BLYP gives MgSeO4 (I-4) a volume of 19 Å³/atom.
HSE06 gives LuLaSe<sub>3</sub> (Pnma) an energy of formation of -2.2 eV/atom.
PBEsol gives HfGeS<sub>2</sub> (R-3m) (cell parameters taken from HfSnS<sub>2</sub>) a resistivity times mean free path, ρλ (in the basal plane) of 12.00 10⁻¹⁶ Ω m² and a resistivity times mean free path, ρλ (along c) of 22.29 10⁻¹⁶ Ω m².
r2SCAN predicts that PdCo<sub>4</sub>Fe (P3m1) has a volume of 12 Å³/atom.
PET-MAD-S 1.6 (machine-learned potential) gives ordered Mg<sub>0.75</sub>Zn<sub>0.25</sub>O (I-42m) a mean lattice thermal conductivity at 300 K of 31.66 W/(m K), a lattice thermal conductivity across the c axis at 300 K of 32.56 W/(m K), a lattice thermal conductivity along the c axis at 300 K of 29.86 W/(m K) and a mean lattice thermal conductivity at 300 K with a single isotope of each element of 33.93 W/(m K).
r2SCAN gives SnZnK<sub>2</sub>SeTe<sub>3</sub> (Cm) a density of 4.252 g/cm³, a mean distance to the nearest neighbour of 2.821 Å, a lattice constant a of 8.435 Å, a lattice constant b of 8.759 Å, a lattice constant c of 7.931 Å and a β of the conventional cell of 105.2 °.
PBEsol+DMFT predicts that AlCuCoW (P4mm) has a largest lasting moment of a d shell in the paramagnet of 0.213 μB and a largest instantaneous moment of a d shell of 1.373 μB.
PBEsol predicts that In2Al2N3As (Pm) (-1% biaxial strain in the (001) plane) (remark: without LO-TO splitting) has a top optical phonon of 641 cm-1.
AM05 gives L11 PdPt a calculated band gap of 0.0 eV.
PET-OMat-S (machine-learned potential) predicts that K<sub>3</sub>SH (Pm-3m) has a lowest optical phonon at the zone centre (negative if imaginary) of 26.34 cm⁻¹.
r2SCAN predicts that Ir<sub>3</sub>Mg (Imm2) (P = 12 GPa) has a lattice constant a of 2.712 Å, a lattice constant b of 8.685 Å, a lattice constant c of 4.693 Å, a density of 18.06 g/cm³, a mean distance to the nearest neighbour of 2.629 Å and a shortest distance from Ir to its first shell of neighbours of 2.620 Å.
PET-OMAD-S (machine-learned potential) gives SnPb<sub>3</sub>Se<sub>4</sub> (Cmmm) a volume of 28 Å³/atom.